Calculated properties

harmonic transition-state theory on r²SCAN+rVV10//rev-vdW-DF2 gives scission of surface-bound MoO(OH) into surface-bound MoO and OH on Mo(110) (remark: the same calculation in rev-vdW-DF2 missed its lab check on barriers) a log10 of the forward rate constant in s⁻¹ (200 °C) of 7.7, a log10 of the forward rate constant in s⁻¹ (300 °C) of 8.6, a log10 of the forward rate constant in s⁻¹ (400 °C) of 9.3 and a log10 of the backward rate constant in s⁻¹ (300 °C, per site at unit coverages) of 9.5. harmonic transition-state theory on optB88-vdW//rev-vdW-DF2 gives Ta(NH2)F* dissociation to Ta(NH)F* + H* over ε-TaN(10-11) with N termination (remark: the same calculation in rev-vdW-DF2 missed its lab check on barriers) a log10 of the forward rate constant in s⁻¹ (200 °C) of 5.5, a log10 of the forward rate constant in s⁻¹ (300 °C) of 6.9, a log10 of the forward rate constant in s⁻¹ (400 °C) of 7.8 and a log10 of the backward rate constant in s⁻¹ (300 °C, per site at unit coverages) of -2.7. harmonic transition-state theory on r²SCAN+rVV10//rev-vdW-DF2 gives the dissociation of adsorbed BH3 into adsorbed BH2 and H on Rh(211) (remark: the same calculation in rev-vdW-DF2 missed its lab check on barriers; the slab's lower magnetic state isn't used) a log10 of the forward rate constant in s⁻¹ (200 °C) of 11.7, a log10 of the forward rate constant in s⁻¹ (300 °C) of 12.1, a log10 of the forward rate constant in s⁻¹ (400 °C) of 12.4, a log10 of the backward rate constant in s⁻¹ (300 °C, per site at unit coverages) of 6.6 and a log10 of the reaction probability per collision from the gas (300 °C) of 0.0. harmonic transition-state theory on rev-vdW-DF2 predicts that the reaction Ru(C2H5)Cp(CO)2* → Ru(C2H4)Cp(CO)2* + H* on Ru(0001) precovered with 5.0 O per nm² (1.59 nm² of surface per periodic cell) (remark: this method missed its lab check on clean surfaces' barriers; may be too fast, as any rise to the separated fragments isn't counted) has a log10 of the forward rate constant in s⁻¹ (200 °C) of 4.9, a log10 of the forward rate constant in s⁻¹ (300 °C) of 6.1, a log10 of the forward rate constant in s⁻¹ (400 °C) of 6.9 and a log10 of the reaction probability per collision from the gas (300 °C, if the layer doesn't block it) of 0.0. harmonic transition-state theory on optB88-vdW//rev-vdW-DF2 predicts that NH3* + Cl* → NH2* + HCl* on the Si-terminated PtSi(011) surface (b < a < c) (remark: the same calculation in rev-vdW-DF2 missed its lab check on barriers) has a log10 of the forward rate constant in s⁻¹ (200 °C, per site at unit coverages) of 2.1, a log10 of the forward rate constant in s⁻¹ (300 °C, per site at unit coverages) of 4.3, a log10 of the forward rate constant in s⁻¹ (400 °C, per site at unit coverages) of 5.8 and a log10 of the backward rate constant in s⁻¹ (300 °C, per site at unit coverages) of 12.3. harmonic transition-state theory on optB88-vdW//rev-vdW-DF2 gives the elementary step Al(C2H5)2* + TiBr4* → Al(C2H5)2Br* + TiBr3* on Al-terminated Al3Ti(110) (remark: the same calculation in rev-vdW-DF2 missed its lab check on barriers; the program warned about an electronic state; a reactant or product has no intact minimum) a log10 of the forward rate constant in s⁻¹ (200 °C, per site at unit coverages) of 8.8, a log10 of the forward rate constant in s⁻¹ (300 °C, per site at unit coverages) of 9.4 and a log10 of the forward rate constant in s⁻¹ (400 °C, per site at unit coverages) of 9.8. harmonic transition-state theory on RPBE//rev-vdW-DF2 gives scission of surface-bound CHCHCCO into surface-bound CHCHC and CO on Ir(111) a log10 of the forward rate constant in s⁻¹ (200 °C) of 10.4, a log10 of the forward rate constant in s⁻¹ (300 °C) of 10.9, a log10 of the forward rate constant in s⁻¹ (400 °C) of 11.3 and a log10 of the backward rate constant in s⁻¹ (300 °C, per site at unit coverages) of 1.5. harmonic transition-state theory on RPBE//rev-vdW-DF2 predicts that the elementary step SiCl2F* → SiCl2* + F* on the Si-terminated (011) surface of IrSi (axes b < a < c) has a log10 of the forward rate constant in s⁻¹ (200 °C) of 8.3, a log10 of the forward rate constant in s⁻¹ (300 °C) of 9.0, a log10 of the forward rate constant in s⁻¹ (400 °C) of 9.5 and a log10 of the backward rate constant in s⁻¹ (300 °C, per site at unit coverages) of 4.1. harmonic transition-state theory on optB88-vdW//rev-vdW-DF2 gives the reaction TaHCp2* → TaH(Cp)* + (Cp)* on Si-terminated TaSi2(10-12) (remark: the same calculation in rev-vdW-DF2 missed its lab check on barriers; the barrier may be far too high, as the path may not begin at the reactant's lowest pose) a log10 of the forward rate constant in s⁻¹ (200 °C) of 2.4, a log10 of the forward rate constant in s⁻¹ (300 °C) of 4.2, a log10 of the forward rate constant in s⁻¹ (400 °C) of 5.5 and a log10 of the backward rate constant in s⁻¹ (300 °C, per site at unit coverages) of -4.1. harmonic transition-state theory on optB88-vdW//rev-vdW-DF2 predicts that the reaction AlClF2* → AlClF* + F* on Al/Rh-terminated RhAl(110) (remark: the same calculation in rev-vdW-DF2 missed its lab check on barriers) has a log10 of the forward rate constant in s⁻¹ (200 °C) of 7.0, a log10 of the forward rate constant in s⁻¹ (300 °C) of 8.0, a log10 of the forward rate constant in s⁻¹ (400 °C) of 8.8, a log10 of the backward rate constant in s⁻¹ (300 °C, per site at unit coverages) of 11.4 and a log10 of the reaction probability per collision from the gas (300 °C) of 0.0. harmonic transition-state theory on optB88-vdW//rev-vdW-DF2 predicts that the dissociation of adsorbed CCHCHCHO into adsorbed CCHCHCO and H on W(110) (remark: the same calculation in rev-vdW-DF2 missed its lab check on barriers) has a log10 of the forward rate constant in s⁻¹ (200 °C) of 9.6, a log10 of the forward rate constant in s⁻¹ (300 °C) of 10.2, a log10 of the forward rate constant in s⁻¹ (400 °C) of 10.6 and a log10 of the backward rate constant in s⁻¹ (300 °C, per site at unit coverages) of 4.2. harmonic transition-state theory on RPBE//rev-vdW-DF2 predicts that the reaction CH2NC* → CH2* + CN* on Ru/Si-terminated CsCl-type RuSi(110) has a log10 of the forward rate constant in s⁻¹ (200 °C) of 5.4, a log10 of the forward rate constant in s⁻¹ (300 °C) of 6.8, a log10 of the forward rate constant in s⁻¹ (400 °C) of 7.9 and a log10 of the backward rate constant in s⁻¹ (300 °C, per site at unit coverages) of 8.4.